{"compound": "NbTi(001) surface", "space_group": "P4/nmm", "system": "6.4 Å film", "method": "r²SCAN", "DOS within ~0.2 eV of E_F [states/eV per atom]": 1.120}
{"compound": "TiPo", "space_group": "P6_3/mmc", "method": "LDA (VWN)", "DOS within ~0.2 eV of E_F [states/eV per atom]": 0.879, "average Fermi velocity [10⁵ m/s]": 1.921}
{"compound": "AuPd(100) surface", "space_group": "Pmma", "system": "11.7 Å film", "method": "r2SCAN+SOC", "DOS within ~0.2 eV of E_F [states/eV per atom]": 0.754}
{"compound": "In2ZnRh2(100) surface", "space_group": "P4/mbm", "system": "9.8 Å film", "method": "r2SCAN+SOC", "DOS within ~0.2 eV of E_F [states/eV per atom]": 0.534}
{"compound": "V4Pd5", "system": "(001) film, about 7 Å thick, with Ag for the outermost Pd", "method": "PBEsol", "DOS within ~0.2 eV of E_F [states/eV per atom]": 0.948}
{"compound": "Nb4V2Mo3", "space_group": "P-3m1", "method": "PBEsol", "DOS within ~0.2 eV of E_F [states/eV per atom]": 1.000}
{"compound": "MnFeAs", "space_group": "P-62m", "system": "(10-10) surface, 21.4 Å film", "method": "r2SCAN+rVV10", "DOS within ~0.2 eV of E_F [states/eV per atom]": 0.369, "degree of spin polarisation around E_F [%]": 33.43, "largest on-site spin moment [Bohr magnetons]": 3.753}
{"compound": "Al2PtSr(11-20) surface", "space_group": "R-3m", "system": "4.3 Å film", "method": "HSE06", "DOS within ~0.2 eV of E_F [states/eV per atom]": 0.489}
{"compound": "AgCu5", "space_group": "P4/mmm", "method": "r²SCAN", "DOS within ~0.2 eV of E_F [states/eV per atom]": 0.286}
{"compound": "Ga3ZnY3Ge2(10-10) surface", "space_group": "P-62m", "system": "18.3 Å film", "method": "WC", "DOS within ~0.2 eV of E_F [states/eV per atom]": 0.381}
{"compound": "ZrMnGe", "space_group": "I4/mmm", "method": "r²SCAN", "DOS within ~0.2 eV of E_F [states/eV per atom]": 0.514, "degree of spin polarisation around E_F [%]": -17.99, "largest on-site spin moment [Bohr magnetons]": 3.857}
{"compound": "Au3Sb2", "system": "(0001)-oriented slab, about 8 Å thick, with Ni for the outermost Au", "method": "r²SCAN", "DOS within ~0.2 eV of E_F [states/eV per atom]": 0.719}
{"compound": "LaPd2Sn2", "space_group": "C2/m", "system": "(110) surface, 13.0 Å film", "method": "r²SCAN", "DOS within ~0.2 eV of E_F [states/eV per atom]": 0.478}
{"compound": "Al3Ga2PtSc3", "space_group": "P-62m", "method": "HSE12", "DOS within ~0.2 eV of E_F [states/eV per atom]": 0.173}
{"compound": "YTaGe", "space_group": "P4/nmm", "system": "(100) surface, 10.0 Å film", "method": "HSEsol+SOC", "DOS within ~0.2 eV of E_F [states/eV per atom]": 0.594}
{"compound": "Zr2TaFe", "system": "(110) film, about 9 Å thick, with Ru for the outermost Fe", "method": "PBEsol", "DOS within ~0.2 eV of E_F [states/eV per atom]": 0.885}
{"compound": "TaIrCo", "space_group": "P63/mmc", "method": "r²SCAN", "DOS within ~0.2 eV of E_F [states/eV per atom]": 0.697}
{"compound": "Ti2NbRu6Al3", "space_group": "P-3m1", "system": "(10-10) surface, 7.4 Å film", "method": "rev-vdW-DF2", "DOS within ~0.2 eV of E_F [states/eV per atom]": 0.745}
{"compound": "WNbB(100) surface", "space_group": "Cmcm", "system": "6.5 Å film", "method": "HSE06", "DOS within ~0.2 eV of E_F [states/eV per atom]": 0.519}
{"compound": "TiMoN", "space_group": "I41md", "method": "LDA", "DOS within ~0.2 eV of E_F [states/eV per atom]": 0.746}
{"compound": "Co2La4Mg3(110) surface", "space_group": "P2/m", "system": "9.9 Å film", "method": "r²SCAN", "DOS within ~0.2 eV of E_F [states/eV per atom]": 0.869}
{"compound": "Ag5Pt3(110) surface", "space_group": "P4/mmm", "system": "7.9 Å film", "method": "r²SCAN", "DOS within ~0.2 eV of E_F [states/eV per atom]": 0.602}
{"compound": "InNi2La2", "space_group": "P4/mbm", "method": "PBEsol", "DOS within ~0.2 eV of E_F [states/eV per atom]": 0.659}
{"compound": "AgZrMg(101) surface", "space_group": "P4/nmm", "system": "12.6 Å film", "method": "r2SCAN+SOC", "DOS within ~0.2 eV of E_F [states/eV per atom]": 0.546}